formula & symmetry & case & theory & remark & E_form [eV] \\
\hline
stannite-type CuInSe4Zn2 & - & neutral copper on the selenium site, 32-atom cell, from the pure elements & PBEsol & - & 3.5 \\
zinc blende ZnS & - & neutral zinc vacancy, 32-atom cell, S-rich & LDA & - & 2.3 \\
Al2In5N7 & #5 & neutral indium vacancy (site 1 of 3), 28-atom cell, from the pure elements & SevenNet-0 (machine-learned potential) & - & 5.9 \\
paraelectric antimony sulphoiodide & #62 & neutral antimony vacancy, 24-atom cell, from the pure elements & rev-vdW-DF2 & - & 2.8 \\
C6Si5Ta & #156 & neutral silicon vacancy (site 2 of 5), 48-atom cell, from the pure elements & PET-OMAD-S (machine-learned potential) & - & 6.1 \\
AlGaIn4P6 & #1 & neutral gallium on the indium site (site 2 of 4), 36-atom cell, from the pure elements & r2SCAN & doubtful: it includes the strain energy of another functional's geometry & -0.3 \\
GaSc6Te2 & #189 & neutral tellurium on the scandium site (12-fold site), 27-atom cell, from the pure elements & PBEsol & - & 0.1 \\
rock-salt PbSe & Fm-3m & neutral Pb vacancy, 32-atom cell, Pb-rich & SevenNet-0 (machine-learned potential) & - & 1.4 \\
ordered In0.5Ga0.5N & #156 & neutral indium vacancy (site 1 of 2), 32-atom cell, from the pure elements & PET-OMat-S (machine-learned potential) & - & 5.8 \\
tantalum monoarsenide & #187 & neutral nitrogen interstitial, 36-atom cell, As-rich & PBEsol & - & 0.3 \\
CaLi2RbSe4 & #8 & neutral rubidium vacancy, 32-atom cell, from the pure elements & LDA & - & 3.3 \\
Ge3N4O2Si & #1 & neutral germanium vacancy (site 3 of 3), 30-atom cell, from the pure elements & r2SCAN & doubtful: it includes the strain energy of another functional's geometry & 9.9 \\
stannite Cu2HgSe4Sn & - & neutral selenium on the tin site, 32-atom cell, from the pure elements & PBEsol & doubtful & 2.0 \\
Al5W & #182 & neutral aluminum vacancy (site 1 of 3), 48-atom cell, W-rich & optB88-vdW & doubtful: it includes the strain energy of another functional's geometry & 1.2 \\
rock-salt lead monotelluride & #225 & neutral lithium interstitial, 32-atom cell, Pb-rich & PBEsol & - & -0.3 \\
delta′-NbN & P63/mmc & neutral N interstitial, 36-atom cell, N-rich & PBE & - & 4.3 \\
stishovite (silicon(IV) oxide) & - & neutral oxygen vacancy, 24-atom cell, Si-rich & LAK & doubtful: it includes the strain energy of another functional's geometry & 2.7 \\
AlB4Mg & #71 & neutral aluminum vacancy, 24-atom cell, from the pure elements & r2SCAN+D3(BJ) & doubtful: it includes the strain energy of another functional's geometry & 2.2 \\
ordered Sn0.125Si0.375Ge0.5 & #215 & neutral germanium vacancy, 32-atom cell, from the pure elements & MS2 & doubtful: it includes the strain energy of another functional's geometry & 2.5 \\
half-Heusler BiLuPt & - & neutral bismuth on the platinum site, 24-atom cell, from the pure elements & PBE & doubtful: it includes the strain energy of another functional's geometry & 6.7 \\
As3RbZn4 & #123 & neutral rubidium vacancy, 32-atom cell, from the pure elements & PBEsol & - & 2.0 \\
nickel & #139 & neutral boron interstitial, under +1.5% of biaxial strain in the (001) plane, 27-atom cell, from the pure elements & PBE & - & 0.2 \\
Li2MnV3O8 & R3 & neutral Li vacancy (6-fold site), 28-atom cell, from the pure elements & PBEsol & doubtful: it includes the strain energy of another functional's geometry & 3.4 \\
CHf3N2 & #139 & neutral nitrogen on the carbon site, 30-atom cell, from the pure elements & SevenNet-0 (machine-learned potential) & - & -1.5 \\
trilithium arsenide & #225 & neutral lithium vacancy (next to 4 As and 4 Li), 64-atom cell, Li-rich & MACE-MPA-0+D3(BJ) (machine-learned potential) & - & 0.7 \\
CdMgO3Zn & #156 & neutral zinc on the magnesium site, 24-atom cell, from the pure elements & PBEsol+D3(BJ) & doubtful: it includes the strain energy of another functional's geometry & 2.9 \\
hcp elemental ruthenium & #194 & neutral vacancy, 36-atom cell, from the pure elements & r2SCAN & - & 2.9 \\
ordered Hf0.75Zr0.25O2 & #115 & neutral hafnium vacancy (site 1 of 2), 48-atom cell, from the pure elements & PBE & - & 16.1 \\
HfZrN2 & P-6m2 & neutral N vacancy, 36-atom cell, from the pure elements & r2SCAN & - & 3.8 \\
NbO8TaY2 & #3 & neutral oxygen vacancy (site 2 of 4), 24-atom cell, from the pure elements & TPSS & doubtful: it includes the strain energy of another functional's geometry & 6.3 \\
ordered In0.6Ga0.4As & #8 & neutral gallium on the indium site (site 2 of 3), 30-atom cell, from the pure elements & LDA & doubtful: it includes the strain energy of another functional's geometry & -0.1 \\
AlO6Pb2Ta & #25 & neutral oxygen vacancy (site 4 of 5), 40-atom cell, from the pure elements & MACE-MPA-0+D3(BJ) (machine-learned potential) & - & 5.5 \\